First-principles data

Crystal & System & Functional & Remark & Closest Al···O contact, Al of the molecule to O of the surface [angstrom] & Elevation of the precursor's Al above the highest non-hydrogen atom of the undisturbed layer [angstrom] & net charge of the adsorbed molecule by Bader charge analysis [e] \\
\hline
amorphous SiO₂ with 4.1 OH/nm² & isopropoxodimethylaluminium adsorbed on a full inhibitor layer of (dimethylamino)trimethylsilane (bound by SiMe3(NMe2) + H* → SiC3H9* + C2H7N; 2.8 per nm²), less one molecule per cell,, 1.45 nm² periodic slab model & r2SCAN+rVV10 & one patch of a glass that a learned potential made; the slab has a lower form & 1.99 & -0.2 & 0.03 \\